Computed values

NaSrP (sodium strontium phosphide) (P-62m, #189), ε_biax = -0.5% in the (0001) plane / PET-MAD-S 1.6 (machine-learned potential) / mean atomic volume: 25.1 A^3/atom
intermetallic MnFeCoNi (P2/m, #10) / PBE / mean atomic volume: 11.1 A^3/atom
intermetallic Ag3Sn (P-6m2, #187) / LDA (remark: doubtful) / density of states within about 0.2 eV of the Fermi energy: 0.298 states/eV per atom / Fermi-surface average of vF: 11.08 10⁵ m/s
perovskite MgGeO3 / PBEsol / lattice constant a: 5.143 Å / cell length b: 7.251 Å / cell length c: 4.963 Å / ρ: 5.202 g/cm^3 / mean nearest-neighbour distance: 1.926 Å / minimum first-shell coordination distance d_min of Ge: 1.887 Å; vs expt.: MgGeO3 (ilmenite, R-3): density 4.97 g/cm³